Computed values

r²SCAN predicts that Zr2MnRh [P4/mmm, no. 123] (P4/mmm order with 67% unlike pairs) has a cell volume per atom of 16.9 Å3/atom. SevenNet-0 (machine-learned potential) gives PbLa2ZrO6 [R32, no. 155] a cell volume per atom of 17.5 Å3/atom. PET-OMat-S (machine-learned potential) gives HfIr5Al4 [P4/mmm] (+2.25% uniaxial strain along [001]) a cell volume per atom of 14.6 Å3/atom. optPBE-vdW predicts that NiPtAuZn [P4/mmm, no. 123] (no spin) has a cell volume per atom of 14.8 Å3/atom.